compound; system; method; remark; increase in resistance-area product over the clean boundary [fΩ m²]; RA [fΩ m²]; mean electron reflectance [%]; conductance per area from the Landauer formula [×10¹⁵ S/m²]
Cu segregated to the Σ3 (112)[1-10] coherent twin STGB in body-centred cubic W; substituted for W, areal solute concentration 1.36 atoms/nm²; r2SCAN + Landauer transport; "this method missed its lab check on pure metals' clean boundaries; the functionals differ widely on the added resistance; may not be converged"; 0.143; 1.14; 48.8; 0.4290
fluorine-containing Σ = 5 (001) twist boundary in face-centred cubic Ir; substituted for Ir, areal solute concentration 1.35 atoms/nm²; PBEsol+SOC + Landauer transport; "the same calculation in r2SCAN missed its lab check on pure metals' clean boundaries; may not be converged"; 0.048; 0.660; 55.9; 0.8476
Mo on the Al site at the Σ3 (112)[1-10] symmetric tilt GB in L1_2 Al3Sc; 1.22 at/nm² of solute; LAK + Landauer transport; "the same calculation in r2SCAN missed its lab check on pure metals' clean boundaries; may not be converged"; 0.050; 1.83; 50.6; 0.2768
Mg substituting for Si at the (011) twin boundary in MnP-type NiSi; 3.01 solute atoms per nm²; LAK + Landauer transport; "the same calculation in r2SCAN missed its lab check on pure metals' clean boundaries; the solute hardly binds there; the solute's site lies off the boundary plane; may not be converged"; 0.54; 2.43; 57.6; 0.2374
Zn impurity in a Σ7 [-111](321) symmetric tilt boundary of FCC Rh; substituted for Rh, areal solute concentration 1.23 atoms/nm²; PBEsol + Landauer transport; "the same calculation in r2SCAN missed its lab check on pure metals' clean boundaries; may not be converged"; -0.009; 0.498; 53.4; 1.071
Mo in the Σ = 5 (210) symmetric tilt boundary of fcc Cu, tilt axis [001]; substituted for Cu, areal solute concentration 1.17 atoms/nm²; LDA + Landauer transport; "the same calculation in r2SCAN missed its lab check on pure metals' clean boundaries; what a magnetic solute adds depends strongly on the functional; the functionals differ on the solute's moment; may not be converged; its magnetic state is unsure"; 0.334; 0.470; 35.3; 0.7509
Cl at the (10-13)[1-210] symmetric tilt grain boundary in hcp Ru; substituting for Ru, 1.5 solute atoms per nm²; PBEsol + Landauer transport; "the same calculation in r2SCAN missed its lab check on pure metals' clean boundaries; may not be converged"; 0.101; 0.421; 42.5; 1.009
Ag at the Σ7(321)[-111] symmetric tilt GB in bcc Mo; substituted for Mo, areal solute concentration 2.69 atoms/nm²; PBEsol + Landauer transport; "the same calculation in r2SCAN missed its lab check on pure metals' clean boundaries; the solute changed the boundary's structure; may not be converged"; 0.106; 0.845; 51.0; 0.6037
Mg substituting for Al at the Σ3 (111)[1-10] symmetric tilt grain boundary in CsCl-type RuAl; 3.24 at/nm² of solute; LAK + Landauer transport; "the same calculation in r2SCAN missed its lab check on pure metals' clean boundaries; may not be converged"; -0.22; 1.31; 64.4; 0.4933